Computed values

CuPd(HCO3)(NO3)3 (P21) by r²SCAN+U+rVV10 (remark: the magnetic order is undecided) → net magnetization 0.1 μB/atom
zinc chromium oxide (Zn2CrO4) (P4122) by DFT-r2SCAN → net magnetization 0.3 μB/atom
ordered CsIn0.5Al0.5F3 (Fm-3m) by r²SCAN+rVV10 → net magnetization 0.0 μB/atom
ordered Na0.5Li3.5V4B9F (P3m1) by DFT-r2SCAN → net magnetization 0.0 μB/atom
LaAlC3N6 (R3c) by DFT-r2SCAN → net magnetization 0.0 μB/atom
Ca3Ge2SiB6O18 (P-1) by DFT-r2SCAN → net magnetization 0.0 μB/atom
La4NiBi2 (I-42d) by DFT-PBEsol → net magnetization 0.0 μB/atom
barium scandium titanium oxide (Ba6Sc2Ti4O17) (P63/mmc) by DFT-HSE06 → net magnetization 0.0 μB/atom
barium nickel cobalt oxide (BaNi2Co2O8) (P2/m) by r²SCAN+U+rVV10 → net magnetization 0.0 μB/atom
PdSiSe3 (P4/m) by rev-vdW-DF2 → net magnetization 0.0 μB/atom
intermetallic Pd2Cu12AgAu9 (P4mm) by DFT-r2SCAN → net magnetization 0.0 μB/atom
MgAs2N4 (R-3) by DFT-r2SCAN → net magnetization 0.0 μB/atom